SnSiO4 (Pmn21), (100) surface, 8.9 Å film by PBE+D3(BJ) -> valence band maximum below the vacuum level 6.10 eV
(001) NaCl-type barium oxide surface, thickness t = 16.8 Å by DFT (LDA) (remark: doubtful: it includes the strain energy of another functional's geometry) -> surface energy 0.46 J m⁻²
ZrSiC2 (#186), neutral C vacancy defect (4-fold site), 32 atoms per supercell by DFT-HSE06 (remark: doubtful: the moment doesn't fit the electron count, so bands are partly filled on this k-mesh) -> computed gap between the highest occupied and lowest unoccupied levels 0.000 eV, total magnetization of the cell 1.5 Bohr magnetons, maximum atom-resolved spin moment 0.193 Bohr magnetons
(001) cubic scandium nitride surface, thickness t = 13.4 Å by DFT-PBEsol -> surface energy 1.35 J m⁻²
(100) Ta2W2CN3 surface (#44), thickness t = 7.3 Å by DFT-r2SCAN -> computed energy gap 0.00 eV
(010) TiIrSi2 surface (#11), thickness t = 8.0 Å by PET-OMat-S (machine-learned potential) -> surface energy 1.31 J m⁻²
ordered Mg0.5Zn0.5O (#156), Al replacing Mg, 1-in-9 doping, with -1.5% equibiaxial strain parallel to (0001) by DFT-PBEsol -> computed widest DOS gap near the Fermi level E_F 1.550 eV, computed gap between the highest occupied and lowest unoccupied levels 0.000 eV [measured: Mg0.5Zn0.5O (alloy): band gap = 4.5 eV (film, metastable solid solution)]
CaZn2Sb2 (P-3m1), S substituting for Sb, 1 in 12 by DFT-PBEsol -> substitution energy E_sub -0.57 eV
BaZnAsF (#129), Te replacing As, doped with 25% tellurium by DFT (LDA) -> computed gap between the highest occupied and lowest unoccupied levels 0.000 eV
Cd4Zn2Te3S3 (C2) by PET-MAD-S 1.6+D3(BJ) (machine-learned potential) -> Hill-averaged shear modulus G_H 17.55 GPa, modulus of elasticity (Hill average) 47.33 GPa, highest Γ-point phonon frequency of the simulation cell 283.1 cm⁻¹, mixing energy relative to Cd2ZnTe3 and Cd2ZnS3 in the C2 structure 45.92 meV/atom, VRH Poisson's ratio 0.348, longitudinal sound speed in the polycrystalline material 3.748 km/s
GeAsSe, 2D slab by HSE06@PBE -> valence band maximum below the vacuum level 6.19 eV
(010) ordered CuIn0.5Al0.5O2 surface (#12), thickness t = 7.6 Å by vdW-DF-C09 -> computed energy gap 0.33 eV
ordered Zn0.5Cd0.5S0.5Se0.25Te0.25 (#6) by mBJ -> electron effective mass m* 0.22 m_0
platinum tetrafluoride (PtF4) (#43), (100)-oriented surface, thickness t = 11.6 Å by DFT-PBEsol -> surface energy 0.98 J m⁻²
HfPtS4 (#12), 2D slab, 1-layer slab by r2SCAN+D3(BJ) -> energy of cleavage 0.35 J m⁻²
ordered SrZr0.5Ti0.5O3 (#87) by DFT (LDA) -> a 5.565 Å, lattice parameter c 8.030 Å, calculated density 5.480 g/cc, mean NN distance 2.080 Å, average distance from Sr to its 8 nearest neighbors 2.671 Å